First-principles data

1. the third transition state in the aqueous cleavage of the Ge-Si bond of Ge(SiH3)(OH)F-SiH3 (a cluster model of SiGe) by HF, 3 further explicit waters, etchant at 1 mol/L, associative path; at this point: 2 H transfers: B3LYP-D4/C-PCM length of the Ge–Si bond to the leaving group 4.018 Å, imag. freq. (abs. value) 509 cm⁻¹
2. second transition state of Ge-Si bond rupture in the wet etching of SiGe by aqueous NH2O⁻ (cluster model GeH3-SiH3), 3 further explicit waters, etchant at 1 mol/L, direct path with no adduct; at this point: H transfer: B3LYP-D4/C-PCM length of the Ge–Si bond to the leaving group 3.826 Å, imag. freq. (abs. value) 1373 cm⁻¹